Simulation summary

At the DFT-r2SCAN level, a (110)-oriented FeCo<sub>2</sub>Pt surface (No. 47) (8.4 Å film) shows a net magnetization of 1.8 μ_B/atom.
At the DFT-PBE level, a neutral Nb vacancy in HfNbCN (P4/mmm) (32-atom cell) shows a density of states within about 0.4 eV of the Fermi energy of 0.338 states/eV per atom.
At the SevenNet-l3i5+D3(BJ) (machine-learned potential) level, a sheet of GaS (R-3m) (1 layer) shows a cleaving energy of 0.3 J m-2.
According to DFT-r2SCAN, a nanosheet of Sb<sub>2</sub>Se<sub>3</sub> has a CBM depth below vacuum of 4.7 eV.
At the PBE+D3(BJ) level, a nanosheet of InS (No. 194) (2 layers) shows a cleaving energy of 0.3 J m-2.
At the DFT-PBE level, the (11-20) surface of wurtzite SiGe (P63mc) (9.9 Å film, hydrogen-capped) shows an ionization energy of 4.6 eV.
At the DFT-PBEsol level, a neutral Li antisite on the Nb site in Li<sub>2</sub>TaNbO<sub>6</sub> (No. 146) (40-atom cell) shows an average outward breathing displacement of the defect's nearest neighbours of 0.085 Å and a maximum host-atom displacement of 0.245 Å.
According to rev-vdW-DF2, a (10-10)-oriented KSnAs surface (No. 186) (3.6 Å film) has a CBM depth below vacuum of 3.7 eV.
According to GW (G₀W₀@PBE), KAgAlF<sub>5</sub> (No. 47) has a calculated band gap of 6.8 eV.
At the DFT-PBEsol level, Sb substituting for Hf (site 2 of 4) in Hf6CN5 (P2/m) (8.33% Sb) shows a length of lattice vector a of 5.572 Å, a cell length b of 3.218 Å, a lattice parameter c of 7.865 Å, a mean distance between the dopant and its 6 nearest neighbours of 2.360 Å and a ΔV/V (per-atom volumes) of 2.427 %.
According to vdW-DF-cx, a (110)-oriented Li<sub>2</sub>AgPd surface (No. 225) (8.4 Å film) (remark: doubtful: it includes the strain energy of another functional's geometry) has a surface energy γ of 1.0 J m-2.
At the DFT-PBE level, a Sb atom occupying a Mo lattice site in NbMoCN (No. 160) (1 in 7) shows a length of lattice vector a of 3.169 Å, a lattice parameter c of 15.35 Å, a mean distance between the dopant and its 3 nearest neighbours of 2.243 Å and a ΔV/V (per-atom volumes) of 2.177 %.